DFT results

With DFT-PBEsol, we obtain for CsTlGeCl5Br (Imm2) a computed minimum direct band gap of 1.567 eV.
When AlP (zincblende, F-43m) is measured, the smallest direct gap is 3.62 eV (298 K). Calculations on the aluminum phosphide AlP (No. 136) with sX-LDA yield a computed minimum direct band gap of 2.125 eV.
With vdW-DF-cx, we obtain for MnPdO4 (P-1) a net spin moment of 0.00 μB per atom.
Calculations on C2Nb3Si2V (No. 156) with TPSS yield an atomic volume of 13.3 Å3/atom.